First-principles data

Compound; Method; Remark; Exchange rate per path with a surface atom at 25 °C [s⁻¹]; Exchange rate per path with a surface atom at 100 °C [s⁻¹]; Exchange rate per path with a surface atom at 250 °C [s⁻¹]; Exchange rate per path with a surface atom at 400 °C [s⁻¹]
tin adatom on copper (110); transition-state theory on r2SCAN+rVV10; "this method missed its lab check on barriers; the prefactor is assumed, and may be tenfold off"; 3.1e+06; 4.4e+07; 9.1e+08; 4.9e+09
indium adatom on silver (100); transition-state theory on r2SCAN+rVV10; "this method missed its lab check on barriers; the prefactor is assumed, and may be tenfold off"; 180; 19000; 3.9e+06; 7.5e+07
single Ru adatom on the Ta(110) surface whose outermost layer is one-quarter Sb; transition-state theory on RPBE with r2SCAN+rVV10's prefactor; "not checked against measurements; the adatom is metastable, as it's lower once it enters or rearranges the surface; probably depends on the cell's size; the added element's arrangement is assumed; the prefactor is assumed, and may be tenfold off"; 400; 38000; 6.8e+06; 1.2e+08